With HSE06, we obtain for an O self-interstitial in polar orthorhombic HfO<sub>2</sub> (No. 29) (defect charge +1, electron spin 1/2, point symmetry ~C1) (remark: this charge is never the stable one; the electron may be partly the host's own) a spin population summed over all Hf atoms of -0.01 electrons and a spin population summed over all O atoms of 1.01 electrons.